- BaBiO(BO₃) (space group C2/m): HSE06 calculated bandgap 4.14 eV